DFT results

formula, system, theory, result
gaseous SiH3(hmds)⁺, "doublet, cation of: (bis(trimethylsilyl)amino)silane", ωB97X-D3(BJ), Si(center)–H(ligand) distance 1.477 angstrom; Si(center)–N(ligand) distance 1.799 angstrom; smallest H-Si-H angle (at the central atom) 112 degrees; largest H-Si-H angle (at the central atom) 113 degrees; smallest H-Si-N angle (at the central atom) 105 degrees; largest H-Si-N angle (at the central atom) 109 degrees
second intermediate in the aqueous cleavage of the Si-H bond of Si(NH2)3-H (a cluster model of hydrogen-rich nitride or polysilazane) by OH⁻, "3 further explicit waters, etchant at 1 mol/L, associative path; at this point: with the bond broken and a new group on the center", B3LYP-D4/C-PCM, Si–H_LG distance (LG: leaving group) 3.439 angstrom; d(Si–O) of the new bond 1.635 angstrom; entering group–reaction centre–leaving group bond angle 38 degrees